First-principles data

With r²SCAN, we obtain for Nb2VGeSi5 (space group I4mm) a density of states within about 0.2 eV of the Fermi energy of 0.324 states/eV per atom. Experimentally, unstrained MgO (Fm-3m) has a band gap of 7.7 eV (approximate). Calculations on wurtzite MgO (space group P63mc) (+3% biaxial strain in the (11-20) plane, other dimensions held) with WC yield a calculated minimum direct band gap of 3.140 eV. With HSE06, we obtain for Si2N2O (space group Cmc21) (-1% uniaxial strain along [100]) a calculated energy band gap of 6.5 eV. With PET-MAD-S 1.6+D3(BJ) (machine-learned potential), we obtain for ordered Hf0.5Zr0.5Cl4 (space group P-1) ((100) biaxial strain, ε = -2.4%) an E(ε) − E(0) of 2.128 meV per atom and an average in-plane stress (tensile positive) of -0.549 GPa.